Task: estimate the DFT-PBEsol result for Fe_Mn (next to 8 Mn) in cubic Mn3Co [Fm-3m, #225] (1 in 24) (remark: doubtful).
Answer: density of states within about 0.4 eV of the Fermi level 1.188 states/eV per atom, spin polarisation near the Fermi level 32.44 %, net spin moment of the cell 46.08 μB and largest spin moment on one atom 2.544 μB

Task: estimate the DFT-PBEsol result for Al substituting for Ge in CdSnGeO4 [Pmc21] (1 in 4).
Answer: substitution energy -3.0 eV

Task: estimate the optB88-vdW result for the trigonal Sc2ZrN3(10-10) surface [P-3m1, #164] (11.0 Å film).
Answer: calculated band gap 0.0 eV

Q: What does MACE-MPA-0 (machine-learned potential) give for tetragonal Ti3Rh2Pd [P4/mmm, #123]?
A: The formation energy is -0.7 eV per atom.